{"formula": "non-crystalline Ga-Zn oxide of metal composition Ga:Zn = 1:1", "case": "Ga atom (with a share of the trapped electrons; neighbours O at 1.84, 1.85 and 1.98 Å; nearest metal Ga at 2.51 Å; 1.45 Å from the defect) at an O vacancy (charge 0; the missing O was bonded to 2 Ga and 2 Zn; nearest metals Ga at 1.4 Å, Ga at 1.6 Å, Zn at 2.3 Å, Zn at 2.8 Å and Zn at 2.9 Å)", "xc": "r²SCAN", "remark": "such values missed their lab check; a learned potential made the glass", "NQCC C_Q for Ga-71 [MHz]": 19.7, "η_Q": 0.55}
{"formula": "methylated amorphous SiO2 (a model of SiOCH), with 2.8 Si-CH3 and 1.4 OH per nm²", "case": "reaction BuSH → SBu* + H* (by S-H scission, opening one of the surface's Si-O bonds; BuSH = butanethiol), 1.45 nm² cell", "xc": "rev-vdW-DF2//r2SCAN+rVV10", "remark": "not checked against measurements; one patch of a glass that a learned potential made; the slab may have a lower form", "energy of the adsorbed products relative to the separated reactants [eV]": -0.23}
{"formula": "AlN in the zinc blende structure with zinc occupying 6.25% of the cation sites and compensating vacancies at 2.08% of the nitrogen sites", "case": "σ = 0, single SQS configuration, Al45Zn3N47", "xc": "r2SCAN+rVV10", "remark": "not checked against measurements", "lattice constant a [Å]": 4.386}
{"formula": "hydroxylated (-111) surface of monoclinic ZrO2, with 4.5 bridging OH groups per nm²", "case": "reaction [C4H9O]* + Ru(tmm)(CO)3 → [C4H9O]Ru(tmm)(CO)2* + CO (Ru(tmm)(CO)3 = tricarbonyl(trimethylenemethane)ruthenium) at a full inhibitor layer of butanal (bound by butanal + H* → C4H9O*; 3.0 per nm²), 1.33 nm² periodic slab model", "xc": "r2SCAN+rVV10", "remark": "not checked against measurements", "energy of the adsorbed products relative to the separated reactants [eV]": 1.49}
{"formula": "gaseous ZnMe2", "xc": "PBE0-D3(BJ)", "total dipole moment [D]": 0.00, "E_HOMO [eV]": -7.19, "computed frontier orbital energy gap [eV]": 6.86, "E_ZPVE [kJ/mol]": 184.7, "entropy at 298 K and standard pressure [J/(mol K)]": 304, "harmonic wavenumber of the strongest infrared band [cm⁻¹]": 718}
{"formula": "OH-terminated amorphous HfO2 (6.7 OH nm⁻²)", "case": "reaction OH* + tBuCOOH → O2CtBu* + H2O (tBuCOOH = pivalic acid), A = 1.19 nm², P = 10 Pa", "xc": "transition-state theory on ωB97M-V//r2SCAN+rVV10", "remark": "r2SCAN+rVV10 missed its lab check on sticking probabilities; an upper limit; no saddle was found; one patch of a glass that a learned potential made; other bonds change too; with estimated vibrations", "base-10 logarithm of the per-site net rate in s⁻¹ at 150 °C, assuming no competing reactions": 4.4, "base-10 logarithm of the per-site net rate in s⁻¹ at 250 °C, assuming no competing reactions": 4.4, "base-10 logarithm of the per-site net rate in s⁻¹ at 350 °C, assuming no competing reactions": 4.3, "base-10 logarithm of the per-site net rate in s⁻¹ at 450 °C, assuming no competing reactions": 4.3}
{"formula": "gas-phase dissociative ionization e⁻ + Sb(iPr)Cl2 → Sb(iPr)Cl + Cl⁺ + 2 e⁻", "xc": "PBE0-D3(BJ)//ωB97X-D3(BJ)", "remark": "not checked against measurements", "minimum energy thermochemically required for the reaction at 0 K [eV]": 16.44}
{"formula": "bond-breaking step that turns adsorbed SiICH2CHCH2 into adsorbed SiCH2CHCH2 plus iodine adatom on Co/Si-terminated CoSi(100)", "xc": "optB88-vdW//rev-vdW-DF2", "remark": "not checked against measurements", "surface reaction energy ΔE, each adsorbate in its own cell [eV]": 0.30}
{"formula": "reaction of [Zr(OH)2(H2O)6]²⁺ with H2O2 in water to give [Zr(O2)(H2O)6]²⁺ and 2 H2O", "case": "ligand, in any protonation state: peroxide", "xc": "PBE0-D3(BJ)/SMD//B3LYP-D4 with no outer waters", "remark": "not checked against measurements, and ωB97M-V/SMD's mean absolute error on binding constants is 8.1 log units", "log10(K_eq) at T = 25 °C": 6.6}
{"formula": "polar orthorhombic (Pca21) HfO2 with Si on 6.25% of the cation sites", "case": "(001) film at -2% biaxial strain, one quasi-random Hf30Si2O64 cell, single domain, axis 1 the long one and 3 along the polarization as counted from fluorite", "xc": "GGA-PBEsol", "remark": "not checked against measurements", "stiffness coefficient C11 [GPa]": 368, "stiffness coefficient C22 [GPa]": 361, "stiffness coefficient C33 [GPa]": 401, "stiffness coefficient C23 [GPa]": 146, "stiffness coefficient C13 [GPa]": 126, "stiffness coefficient C12 [GPa]": 148}
{"formula": "short-circuited TiN(111)/Hf0.5Zr0.5O2(001)/TiN(111) capacitor with a polar Pca2_1 film and Ti-terminated electrodes", "case": "8 cation planes thick, ordered alloy, at +2% biaxial strain, rock-salt TiN strained to fit the film, abrupt single-domain model, polarization counted from cubic fluorite", "xc": "spin-polarized r2SCAN+rVV10 on geometries relaxed without spin", "remark": "the same calculation in r2SCAN+rVV10 missed its lab check; a band edge is near the Fermi level in r2SCAN+rVV10, so carriers may spill into the film; includes any change in the interface's bonding", "Δφ_Bn on switching P from pointing toward the electrode to pointing away from it [eV]": 0.45}
{"formula": "elementary step SiH2Cl2* + * → SiH2Cl* + Cl* on TaSi2(10-12) with Si termination", "xc": "harmonic transition-state theory on rev-vdW-DF2", "remark": "this method missed its lab check on barriers", "log10 k_fwd (s⁻¹) at 200 °C": 10.0, "log10 k_fwd (s⁻¹) at 300 °C": 10.4, "log10 k_fwd (s⁻¹) at 400 °C": 10.7, "log10(k_rev/s⁻¹) at 300 °C, per site at unit coverages": 5.1, "log10 of the reactive sticking coefficient at 300 °C": 0.0}
{"formula": "cleavage of the Si–N bond of the silicon nitride cluster model SiF3-N(SiH3)2 by H3PO4 in aqueous solution", "case": "microsolvated by 3 extra waters, 1 mol/L etchant, associative route", "xc": "ωB97M-V/SMD//B3LYP-D4", "remark": "this method missed its lab check; ωB97M-V's Si-N barriers are far below those from measured etch rates", "Δ‡G at 25 °C (greatest increase from the reactants or any preceding local minimum) [kJ/mol]": 44.0, "log10 of the pseudo-first-order Eyring rate constant per bond in s⁻¹ at 25 °C and 1 mol/L etchant": 5.1, "dilute-limit log k at 25 °C (k = second-order Eyring rate constant per bond in M⁻¹ s⁻¹)": 5.1}
{"formula": "(110)-oriented ZnF2 surface", "case": "ligand transfer F* + TiCl4 → Cl* + TiFCl3, which hands Cl to a top Zn atom (originally bonded to 5 F), in-plane supercell area: 1.65 nm2", "xc": "rev-vdW-DF2//r2SCAN+rVV10", "remark": "not checked against measurements", "adsorption energy before reaction (negative if bound) [eV]": -1.15, "reaction energy ΔE = E(separated products) − E(separated reactants) [eV]": -0.41, "ΔE from separated reactants to adsorbed products, prior to desorption [eV]": -0.44, "desorption energy (E_des) of the gas-phase product [eV]": 0.03}
{"formula": "non-crystalline Al2O3 layer over a non-crystalline SiO2 underlayer", "case": "O atom (bonded to 2 Si at 1.61 to 1.62 Å with an angle of 161°; 6.2 Å into the amorphous SiO2 from the interface) in a stack", "xc": "r2SCAN ΔSCF on HSE06 geometries", "remark": "atoms' shifts narrowly missed their lab check; one small model of the interface; includes this model's interface dipole", "core-level shift (CLS) of O 1s from its mean binding energy at interior sites of the amorphous Al2O3 [eV]": 0.50}
{"formula": "CH3CH2OH(ads) → CH3CHOH(ads) + H(ads) on the Ni(111) surface", "xc": "rev-vdW-DF2", "remark": "this method missed its lab check", "activation barrier relative to the adsorbed reactant [eV]": 0.77, "transition-state energy relative to the gas-phase reactant [eV]": 0.11}
{"formula": "triclinic HZO", "sg": "No. 2", "case": "Sb dopant on a Hf site (SbHf), ordered alloy, elemental reference states for all atomic chemical potentials", "xc": "HSE", "remark": "a hybrid suits this metal reservoir poorly; not checked against measurements", "ΔH_f (E_F = E_VBM + E_g/2) [eV]": 7.50, "favored charge state for the Fermi level at the gap center [e]": 1, "energy of formation for net charge +1 with the electron chemical potential at the VBM [eV]": 4.77, "energy of formation for net charge -1 with the electron chemical potential at the VBM [eV]": 11.17}
{"formula": "Br loss from SiH2Br* to give SiH2* and Br* on Si-terminated C49-TiSi2(021) (a axis shortest, b axis longest)", "xc": "harmonic transition-state theory on rev-vdW-DF2", "remark": "this method missed its lab check on barriers", "log10 k_fwd (s⁻¹) at 200 °C": 6.7, "log10 k_fwd (s⁻¹) at 300 °C": 7.8, "log10 k_fwd (s⁻¹) at 400 °C": 8.5, "log10(k_rev/s⁻¹) at 300 °C, per site at unit coverages": 4.2}
{"formula": "zinc blende silicon carbide", "case": "Mg dopant on a Si site (MgSi)", "xc": "DD-RSH-CAM", "nearest-neighbor Mg-C distance (charge state +1) [Å]": 2.13, "displacement of Mg from the lattice site in charge state +1 [Å]": 0.00, "nearest-neighbor Mg-C distance (charge state 0) [Å]": 2.04, "displacement of Mg from the lattice site in charge state 0 [Å]": 0.02, "nearest-neighbor Mg-C distance (charge state -1) [Å]": 2.06, "displacement of Mg from the lattice site in charge state -1 [Å]": 0.03}
{"formula": "R3m InGaZnO4 with 11.1% of the In atoms replaced by Si (1.4×10²¹ cm⁻³)", "case": "crystal with separate Ga and Zn layers, neutral dopants in a periodic supercell, undoped r2SCAN lattice parameters, without SOC", "xc": "LAK on r2SCAN geometries", "remark": "not checked against measurements", "electron–dopant scattering potential (rms matrix element × cell volume) for states 0.73 Å⁻¹ apart and 1.51 eV from the band edge [eV Å³]": 45}
{"formula": "amorphous InGaZnO4 (cooled at 3 K/ps)", "case": "O atom (bonded to 3 In and 1 Zn; 3.05 Å from the defect) at an O vacancy (charge 0; the missing O was bonded to 1 In, 1 Ga and 2 Zn; nearest metals Ga at 1.5 Å, Zn at 1.5 Å, In at 2.2 Å, Zn at 2.5 Å and Zn at 3.6 Å)", "xc": "r²SCAN", "remark": "such values missed their lab check; a learned potential made the glass; the sign means little, as η is near 1", "¹⁷O QCC (C_Q) [MHz]": -1.51, "η_Q": 0.90}
{"formula": "pristine Mo(110)", "case": "bis(tert-butylimido)bis(dimethylamido)molybdenum adsorbed on a full inhibitor layer of aniline (bound by aniline → C6H6N* + ½ H2; 2.6 per nm²), 1.54 nm² periodic slab model", "xc": "optB88-vdW//r2SCAN+rVV10", "remark": "not checked against measurements", "energy of molecular adsorption, with negative values meaning bound [eV]": -1.09}
{"formula": "gas-phase reaction Hf(CH3)2Cp2 + Si(O)(OSiH3)2 → Hf(OSi(CH3)(OSiH3)2)(CH3)Cp2", "case": "second reactant: a molecular model of a silanone, which is an Si=O; surface modeled: silica", "xc": "ωB97X-D3(BJ)", "Hirshfeld atomic charge q(Hf) in the product [e]": 0.58, "Hirshfeld charge q(Si) at the product's reaction site [e]": 0.54}
{"formula": "adsorption system of ZnCl2 on hydroxylated Al2O3(0001) (α phase), 15.3 bridging OH nm^-2", "case": "0.73 intact molecules per nm²", "xc": "r2SCAN+rVV10", "surface distortion energy [eV]": 0.60, "energy cost of distorting the adsorbate from its free geometry to its adsorbed geometry [eV]": 1.01, "E_int between the deformed adsorbate and surface [eV]": -3.53, "E_c^nl contribution to E_ads [eV]": -0.32, "ΔZPE of adsorption [eV]": 0.02, "highest harmonic vibrational frequency of the adsorbate [cm⁻¹]": 357}
{"formula": "clean RuAl(110)", "case": "surface Ru atom (bonded to 6 Al and 4 Ru, and to 2 C and Co of the adsorbate; 0.2 Å above the adsorbate-free surface's top heavy atom) beside intact adsorbed dicobalt hexacarbonyl tert-butylacetylene, adsorbate coverage of 1.00 per nm²", "xc": "r2SCAN ΔSCF on r2SCAN+rVV10 geometries", "remark": "its lab check passed, but had no case like this; its calibration, in a metal, may not carry over; at best metastable, as a reacted form is lower", "Ru 3d5/2 binding energy (referenced to the Fermi level, calibrated to one measured line) [eV]": 279.32}
{"formula": "reaction Ta(N(CH3)2)3(NH3)* → Ta(N(CH3)2)3* + NH3* on N-terminated ε-TaN(10-11)", "xc": "r2SCAN+rVV10//rev-vdW-DF2", "remark": "the same calculation in rev-vdW-DF2 missed its lab check", "activation barrier relative to the adsorbed reactant [eV]": 0.64}
{"formula": "HCN adsorbed on the Si/Ti-terminated Ti5Si3(0001) surface", "xc": "rev-vdW-DF2", "remark": "this method missed its lab check on binding energies; the program warned about an electronic state", "adsorption Gibbs free energy ΔG_ads(T, p) at T = 200 °C and p = 10 Pa, harmonic approximation [eV]": -2.91, "adsorption Gibbs free energy ΔG_ads(T, p) at T = 300 °C and p = 10 Pa, harmonic approximation [eV]": -2.65, "adsorption Gibbs free energy ΔG_ads(T, p) at T = 400 °C and p = 10 Pa, harmonic approximation [eV]": -2.39}
{"formula": "AlMe2Cl adsorbed on Ru(0001), with a full layer of H in fcc hollows", "case": "coverage 0.99 per nm², intact", "xc": "vdW-DF2", "remark": "not checked against measurements", "adsorption energy relative to half a free dimethylaluminium chloride molecule, [AlMe2Cl]2 [eV]": 0.06}
{"formula": "bond-breaking step that turns adsorbed CH3CCH3 into adsorbed CH3CCH2 plus hydrogen adatom on N/Ti-terminated TiN(100)", "xc": "harmonic transition-state theory on rev-vdW-DF2", "remark": "this method missed its lab check on barriers", "log10 k_fwd (s⁻¹) at 200 °C": 3.9, "log10 k_fwd (s⁻¹) at 300 °C": 5.7, "log10 k_fwd (s⁻¹) at 400 °C": 7.0, "log10(k_rev/s⁻¹) at 300 °C, per site at unit coverages": 6.2}
{"formula": "the gas-phase dissociative ionization e⁻ + MoS3 → MoS2⁺ + S + 2 e⁻", "xc": "PBE0-D3(BJ)//ωB97X-D3(BJ)", "remark": "not checked against measurements; the double hybrid and the other functionals disagree", "minimum energy thermochemically required for the reaction at 0 K [eV]": 12.29}
{"formula": "amorphous In-Ga-Zn oxide (In:Ga:Zn = 2:1:2)", "case": "Zn atom (bonded to 4 O; 3.93 Å from the defect) at interstitial H (charge +1; as a hydroxyl; nearest metals In at 2.5 Å, Zn at 2.7 Å, In at 2.8 Å, Ga at 2.9 Å and In at 3.1 Å)", "xc": "r²SCAN", "remark": "such values missed their lab check; a learned potential made the glass", "⁶⁷Zn NQCC (C_Q) [MHz]": 28.1, "η_Q": 0.27}
{"formula": "cubic zirconium nitride", "sg": "No. 225", "case": "Al interstitial defect (Al_i)", "xc": "RPBE on r2SCAN geometries", "remark": "not checked against measurements", "E_sol(Al) vs. bulk Al [eV]": 7.93}